First-principles data

AuCl₂K [C2/m], (100) slab, thickness t = 4.1 Å by DFT-PBEsol → mean NN distance 2.462 angstrom, min. internuclear distance 2.253 angstrom